{"formula": "triclinic ruthenium tetraphosphide", "case": "neutral point defect Ru_{P} (site 1 of 6), 30-atom simulation cell", "xc": "GGA-PBEsol", "calculated HOMO-LUMO energy gap ΔEHL [eV]": 0.135}
{"formula": "GaAlNP", "sg": "R3m", "case": "point defect Mg_{Ga}, 14.3% Mg doping", "xc": "r²SCAN", "remark": "doubtful: the moment doesn't fit the electron count, so bands are partly filled on this k-mesh", "calculated HOMO-LUMO energy gap ΔEHL [eV]": 0.000}
{"formula": "TaNbP2", "sg": "Cm", "case": "Mo substituting for Nb (site 1 of 2), 16.7% Mo", "xc": "DFT-LDA", "calculated HOMO-LUMO energy gap ΔEHL [eV]": 0.000}
{"formula": "GeSi3", "sg": "Fmm2", "xc": "GGA-PBE", "calculated HOMO-LUMO energy gap ΔEHL [eV]": 0.125}
{"formula": "Ge4Si", "sg": "I-4m2", "case": "P substituting for Ge (site 1 of 5), 1 in 40", "xc": "GFN1-xTB (tight binding)", "calculated HOMO-LUMO energy gap ΔEHL [eV]": 0.000}
{"formula": "rocksalt scandium(III) nitride", "case": "point defect Zr_{Sc}, 1 out of 16", "xc": "PW91", "calculated HOMO-LUMO energy gap ΔEHL [eV]": 0.000}
{"formula": "SnSi3Ge4", "sg": "Cm", "case": "neutral point defect Si_{Ge} (site 2 of 4), 32-atom simulation cell", "xc": "GGA-PBEsol", "calculated HOMO-LUMO energy gap ΔEHL [eV]": 0.000}
{"formula": "Pb4SnSe5", "sg": "C2/m", "xc": "GGA-PBEsol", "calculated HOMO-LUMO energy gap ΔEHL [eV]": 0.019}
{"formula": "InGa4AlSb6", "sg": "P3m1", "case": "neutral Al-on-Ga antisite (site 3 of 4), 36-atom cell", "xc": "GGA-PBE", "calculated HOMO-LUMO energy gap ΔEHL [eV]": 0.000}
{"formula": "Sn4GeC3", "sg": "P-43m", "case": "point defect Ga_{Sn}, 6.25% Ga doping", "xc": "GGA-PBEsol", "calculated HOMO-LUMO energy gap ΔEHL [eV]": 0.000}
{"formula": "KLi4NbO5", "sg": "P-1", "case": "neutral point defect V_{O} (site 4 of 5), 44-atom simulation cell", "xc": "HSE", "calculated HOMO-LUMO energy gap ΔEHL [eV]": 2.740}
{"formula": "Cd2HgSeTe2", "sg": "P3m1", "case": "point defect Bi_{Se}, 1 out of 4", "xc": "GGA-PBEsol", "calculated HOMO-LUMO energy gap ΔEHL [eV]": 0.000}
{"formula": "Pb3SnS4", "sg": "P4/mmm", "case": "point defect I_{S} (next to 6 Pb), 12.5% I doping", "xc": "DFT-LDA", "calculated HOMO-LUMO energy gap ΔEHL [eV]": 0.000}
{"formula": "WMo3S8", "sg": "Pmm2", "case": "point defect Bi_{Mo} (site 2 of 3), 1 out of 6", "xc": "HSE", "remark": "doubtful: the step to a band edge, which was taken from another method's bands, may not hold here", "calculated HOMO-LUMO energy gap ΔEHL [eV]": 0.000}
{"formula": "NaZnAs", "sg": "P4/nmm", "case": "neutral As-on-Na antisite, 24-atom cell", "xc": "DFT-LDA", "calculated HOMO-LUMO energy gap ΔEHL [eV]": 0.000}
{"formula": "AgO4I", "sg": "I-42m", "case": "point defect Te_{I}, -1% biaxial strain in the (001) plane (indexed on the ordered cell), 25% Te doping", "xc": "r²SCAN", "calculated HOMO-LUMO energy gap ΔEHL [eV]": 0.000}
{"formula": "YScN2", "sg": "C2/m", "case": "point defect C_{N} (next to 2 Sc and 4 Y), 25% C doping", "xc": "GGA-PBEsol", "calculated HOMO-LUMO energy gap ΔEHL [eV]": 0.000}
{"formula": "Al2BAs3", "sg": "P3m1", "case": "neutral point defect V_{Al} (site 2 of 2), 24-atom simulation cell", "xc": "HSE", "remark": "doubtful: the moment doesn't fit the electron count, so bands are partly filled on this k-mesh", "calculated HOMO-LUMO energy gap ΔEHL [eV]": 0.000, "total magnetization of the cell [μB]": 2, "maximum site-projected spin moment [μB]": 0.357}
{"formula": "CoCl2 (cobaltous chloride)", "case": "neutral point defect Co_{Cl} in a sheet, 36-atom simulation cell", "xc": "PW91", "calculated HOMO-LUMO energy gap ΔEHL [eV]": 0.048}
{"formula": "SnGe4Se2Te3", "sg": "Cm", "case": "point defect As_{Se} (site 2 of 2), 1 out of 6", "xc": "GGA-PBEsol", "calculated HOMO-LUMO energy gap ΔEHL [eV]": 0.000}
{"formula": "zincblende cadmium monoxide", "case": "point defect Ag_{Cd}, 1 out of 16", "xc": "GGA-PBE", "calculated HOMO-LUMO energy gap ΔEHL [eV]": 0.000}
{"formula": "InGaAsBi", "sg": "R3m", "case": "neutral point defect V_{Ga}, 28-atom simulation cell", "xc": "GGA-PBE", "calculated HOMO-LUMO energy gap ΔEHL [eV]": 0.000}
{"formula": "HfSeTe", "case": "neutral point defect Te_{Se} in a sheet, 36-atom simulation cell", "xc": "GGA-PBEsol", "calculated HOMO-LUMO energy gap ΔEHL [eV]": 0.000}
{"formula": "In2GaAsSb2", "sg": "Pmn21", "case": "neutral point defect V_{In} (next to 3 As and 1 Sb), 24-atom simulation cell", "xc": "SCAN", "calculated HOMO-LUMO energy gap ΔEHL [eV]": 0.000}